Simulation summary

tetragonal Ag$_2$CoZr$_2$ (space group I4/mmm, #139) was studied in r2SCAN, where its theoretical density equals 8.43 g/cc, its decomposition energy ΔE$_d$ (compound minus competing phases) equals 37 meV/atom, its cohesive energy equals 4.51 eV/atom and its electronic density of states at the Fermi level N(E$_F$) equals 0.45 per eV per atom.

orthorhombic AlGa$_5$La$_3$Ba (space group Amm2, #38) was studied in r2SCAN, where its cell volume per atom equals 27.5 Å³/atom.

Within r2SCAN, the (0001) facet of AlB2-type MgB$_2$ is found to have a work function Φ of 3.61 eV.

Within PBE, hexagonal NiScY (space group P$\bar{6}$2m, #189) is found to have a theoretical band-gap energy of 0.00 eV.

Within RPBE, the (10-12) surface of SrZnSi (space group P63/mmc) is found to have a DFT-RPBE NH$_3$ dissociation barrier starting from the gas-phase molecule of 0.32 eV, a dissociation barrier of adsorbed NH$_3$ (RPBE) of 0.87 eV, an E$_{TS}$ for NH$_3$ dissociation in RPBE of 0.32 eV, a RPBE E$_{ads}$(NH$_3$, molecular) of -0.55 eV and a RPBE dissociative adsorption energy of NH$_3$ (adjacent fragments) of -1.28 eV.

cubic YBa$_2$AsO$_6$ (space group Fm$\bar{3}$m, #225) was studied in r2SCAN, where its B$_0$ equals 153 GPa.

Within r2SCAN, Mg2AlO2(BO3) (space group P2/m) is found to have a theoretical density of 3.34 g/cc, a decomposition energy ΔE$_d$ (compound minus competing phases) of 82 meV/atom and a cohesive energy of 5.99 eV/atom.

monoclinic ordered Mg$_{0.5}$Cd$_{0.5}$Cl$_2$ (space group P2/m, #10) was studied in r²SCAN+rVV10, where its magnetic moment equals 0.00 μB/atom.